Crystal; Space group; Case; Functional; Remark; Ionization energy [eV]
LiSO3F; C2/m; sheet, 1 layer; r²SCAN+rVV10; -; 8.44
In2GaPSb2; I-4m2; (100) surface, 6.6 Å film; HISS; -; 5.11
(100) ordered Mg0.2Cd0.8O surface; I-4, No. 82; 11.8 Å thick film; HSE; -; 6.35
BaV2F6; P-31m; (11-20) surface, 5.5 Å film; r²SCAN; not the ground state; 3.54
TiGeTe6; C2/m, No. 12; isolated sheet, 1L nanosheet; rVV10; -; 4.94
Cd4HgSe5; R3m; (11-20) surface, 4.3 Å film; HSEsol; -; 6.23
barium selenide (Ba2Se3); Cmc2_1, No. 36; (010) face, 8.8 Å thick film; GGA-PBEsol; -; 5.22
(11-20) Al5P2As2Sb surface; R3m, No. 160; 6.0 Å thick film; LDA; -; 5.24
(010) Pb2CdSe2Te surface; Immm, No. 71; 6.1 Å thick film; MS-B86bl; -; 4.39
CdZn4S3Te2; Imm2; (010) surface, 8.1 Å film; r²SCAN; -; 5.09
ScSeS; P-1; (010) surface, 9.6 Å film; r²SCAN; -; 5.88
(001) inverse perovskite Sr3GeO surface; Pnma, No. 62; 14.1 Å thick film; HSE; -; 1.84
(111) cubic Mg2Si surface; -; 3.7 Å thick film; r²SCAN+rVV10; -; 3.65
calcium hafnium oxide (Ca2Hf3O8); C2/m, No. 12; (110) face, 5.5 Å thick film; LDA; -; 6.02
CsAu2P; Cmcm; (010) surface, 14.4 Å film; r²SCAN; -; 3.25
BaSn2O3; C2/c; (110) surface, 5.0 Å film; HISS+SOC; -; 5.39
indium gallium aluminum oxide (InGaAl2O6); C2/c, No. 15; (001) face, 7.8 Å thick film; WC; -; 6.67
(100) Ag2TeI4 surface; I4/m, No. 87; 16.0 Å thick film; N12-SX; -; 6.53
gallium aluminum selenide (GaAlSe3); -; substitutional Sn impurity at the Ga site (Sn(Ga)) in a sheet, sublattice concentration 1/6; GGA-PBEsol; -; 5.59
(010) CoPTe surface; Pca2_1, No. 29; 5.8 Å thick film; LAK; -; 5.14
(001) Ca2NF surface; Fd-3m, No. 227; 4.9 Å thick film; GGA-PBEsol; -; 2.83
yttrium indium gallium nitride (YInGaN3); -; (100) thin film, roughly 11 angstroms thick, using the ordered phase's crystallographic axes; GGA-PBEsol; -; 5.76
magnesium tin nitride (MgSnN2); -; (100) thin film, approximately 9 Å in thickness, {10-10}-oriented in the parent hexagonal frame, lead in place of the outermost tin; GGA-PBEsol; -; 4.77
AlB3N2P2; Cm; sheet, 1 layer; rSCAN; doubtful; 5.57